Simulation summary

| formula | space group | case | functional | remark | result |
|---|---|---|---|---|---|
| F–Si(100)(2×1) with one Si–F bond per dimer atom | - | O atom (in O2Ru; bonded to Ru) of reacted RuO4 (split into O2Ru (on Si) and 2 × O (on Si)), coverage 0.85 × 10¹⁴ cm⁻² | r2SCAN on r2SCAN+rVV10 geometries | other products may be lower; less sure, as electrons probably drifted into a level that the hole pulls down | QTAIM charge of O in the presence of the core hole, including the hole's charge -0.44 e; Bader electrons gained by the adsorbate upon core-hole creation (overestimates the charge transfer) 0.85 |
| m-hafnium(IV) oxide | - | Ta_Hf-Sr_Hf complex, q = -1 | DFT (r2SCAN) | - | Bader charge on a single O atom at 3.2 Å from the defect centre -1.33 e; Bader charge on a single O atom at 3.3 Å from the defect centre -1.35 e; Bader charge on a single O atom at 3.4 Å from the defect centre -1.33 e; Bader charge on a single O atom at 3.6 Å from the defect centre -1.34 e; Bader charge on a single Hf atom at 3.7 Å from the defect centre 2.62 e; Bader charge on a single O atom at 3.8 Å from the defect centre -1.33 e |
| MIM structure with a monoclinic HfO2(010) dielectric, TiN(001) electrodes and 7.5 × 10¹⁴ cm⁻² of excess O | - | O atom (bonded to 1 H at 1.01 Å, 1 Ti at 2.05 Å and 2 Hf at 2.33 to 2.34 Å; bonded to the added H; 2.2 Å into the monoclinic HfO2(010) from the electrode's outer plane) at H on O's site (2.0 Å into the monoclinic HfO2(010) from the electrode's outer plane) in a stack | DFT (r2SCAN) | one small model of the interface; includes a wider rearrangement of the stack; atoms move off their sites | Bader charge on O in the ground state -1.31 e; screening charge (electrons gained) on the core-hole atom in bands within roughly 1 eV of EF 0.00 |
| α-cristobalite SiO2(101) with 4.9 single silanols per nm² | - | surface O atom (bonded to Si, and to Si of the adsorbate; 0.3 Å below the adsorbate-free surface's top heavy atom) beside the adsorbed product of the step O-SiH3* + H2O2 → O-SiH2(OOH)* + H2 (earlier: SiH3(NiPr2) binds at O-H and loses NiPr2 as HNiPr2), coverage 0.61 per nm² | r2SCAN on r2SCAN+rVV10 geometries | the product may have lower forms | Bader charge on O in the ground state -1.64 e; QTAIM charge of O in the presence of the core hole, including the hole's charge -0.91 e |
| W(110) (clean surface) | - | O atom (in C3NiO3; bonded to C, and to W of the surface; one of 2 alike) of the adsorbed product of the step Ni(CO)4 → Ni(CO)3* + CO*, coverage 0.88 × 10¹⁴ cm⁻² | r2SCAN on r2SCAN+rVV10 geometries | the product may have lower forms | Bader charge on O in the ground state -1.13 e; QTAIM charge of O in the presence of the core hole, including the hole's charge -0.75 e; Bader electrons gained by the adsorbate upon core-hole creation (overestimates the charge transfer) 0.85; peak-to-peak variation of the initial-state oxygen 1s shift among like atoms 0.27 eV |
| fluorinated bixbyite Y2O3(111) surface (3.1 bridging F/nm²) | - | O atom (in C5H7O2; bonded to C, and to 2 Y of the surface) of reacted acetylacetone (enol) (split into C5H7O2 (on Y) and H (on O)), coverage 0.52 × 10¹⁴ cm⁻² | r2SCAN on r2SCAN+rVV10 geometries | other products may be lower | Bader charge on O in the ground state -1.29 e; QTAIM charge of O in the presence of the core hole, including the hole's charge -0.77 e; Bader electrons gained by the adsorbate upon core-hole creation (overestimates the charge transfer) 0.14 |
| hydroxyl-covered monoclinic ZrO2(-111) with a bridging OH density of 4.5 × 10¹⁴ cm⁻² | - | O atom (bonded to C; accepting an H bond from O) of intact adsorbed RuCpEt(CO)2, coverage 0.75 × 10¹⁴ cm⁻² | r2SCAN on r2SCAN+rVV10 geometries | - | Bader charge on O in the ground state -1.19 e; QTAIM charge of O in the presence of the core hole, including the hole's charge -0.73 e; Bader electrons gained by the adsorbate upon core-hole creation (overestimates the charge transfer) 0.09 |
| zinc-blende InP | F-43m | Cd on In's site next to O on P's site, charge 0, atom: O with 3 In at 2.24 Å and 1 Cd at 2.69 Å, part of the defect | DFT (r2SCAN) | HSE06 may give another structure | ground-state Bader charge of O -1.13 e |
| hexagonal La2O3 | P-3m1 | Cu on La's site, charge 0 | DFT (r2SCAN) | - | q_Bader(O) averaged over 4 atoms 2.0 Å from the defect center -1.21 e; Bader charge on a single O atom at 2.9 Å from the defect centre -1.33 e; q_Bader(O) averaged over 2 atoms 3.4 Å from the defect center -1.41 e; q_Bader(La) averaged over 4 atoms 3.6 Å from the defect center 2.09 e; Bader charge on a single La atom at 3.7 Å from the defect centre 2.12 e; Bader charge on a single O atom at 3.9 Å from the defect centre -1.37 e |
| alpha-Al2O3 | R-3c | Hf on Al's site next to a vacancy of Al, charge -2, atom: O with 2 Al at 1.75 to 1.85 Å and 1 Hf at 1.89 Å, 1.9 Å from the defect | DFT (r2SCAN) | - | ground-state Bader charge of O -1.45 e; Bader charge difference Δq of O (defective minus pristine crystal) 0.22 e |
| TiC | Fm-3m | O migration by the interstitial mechanism, at rest O takes a site of C and pushes that atom out, at the highest saddle for diffusion in three dimensions, O next to 4 C and 4 Ti | DFT (r2SCAN) | - | O Bader charge -1.08 e; QTAIM atomic basin volume of O 7.3 Å³ |
| monoclinic gallium sesquioxide | - | Mg_Ga-Ge_Ga complex, charge 0, on the Ga site with 4 O at 1.84 to 1.87 Å and the Ga site with 6 O at 1.94 to 2.07 Å, atom: O with 1 Ge at 1.74 Å, 1 Ga at 1.98 Å and 1 Mg at 2.08 Å, 1.7 Å from the defect | DFT (r2SCAN) | - | ground-state Bader charge of O -1.32 e; Bader charge difference Δq of O (defective minus pristine crystal) -0.02 e |
| bare (111) face of Cu2O | - | O atom (bonded to H and C; donating an H bond to O) of intact adsorbed acetic acid, coverage 0.81 × 10¹⁴ cm⁻² | r2SCAN on r2SCAN+rVV10 geometries | another termination may be more stable; the surface is metastable, as it has a lower form; includes a rearrangement of the slab | Bader charge on O in the ground state -1.25 e |
| periclase (magnesium monoxide) | - | V_Mg-Ga_Mg complex, charge -1, atom: O with 1 Ga at 1.96 Å and 4 Mg at 2.00 to 2.15 Å, 2.0 Å from the defect | DFT (r2SCAN) | - | ground-state Bader charge of O -1.54 e; Bader charge difference Δq of O (defective minus pristine crystal) 0.13 e |
| zirconium(IV) silicate | I4_1/amd | V_O-V_O complex, charge -2, atom: O with 1 Si at 1.59 Å and 1 Zr at 2.02 Å, 4.3 Å from the defect | DFT (r2SCAN) | the vacancy's electrons may be shared out unevenly | ground-state Bader charge of O -1.49 e; Bader charge difference Δq of O (defective minus pristine crystal) -0.01 e |
| hafnium zirconate | Pc | Sr_Hf-Sc_Hf complex, ferroelectric orthorhombic phase with alternating (001) planes of Hf and Zr, q = -1 | DFT (r2SCAN) | - | q_Bader(O) averaged over 2 atoms 3.0 Å from the defect center -1.33 e; q_Bader(O) averaged over 2 atoms 3.5 Å from the defect center -1.33 e; Bader charge on a single O atom at 3.7 Å from the defect centre -1.33 e; Bader charge on a single O atom at 3.8 Å from the defect centre -1.35 e; q_Bader(O) averaged over 2 atoms 4.2 Å from the defect center -1.33 e |